At the LAK level, Pd6NiPtGe4Si4 [Cm] (remark: doubtful: it includes the strain energy of another functional's geometry) shows a mixing enthalpy with respect to Pm Pd3NiGe2Si2 and Pm Pd3PtGe2Si2 of -1.358 meV atom⁻¹.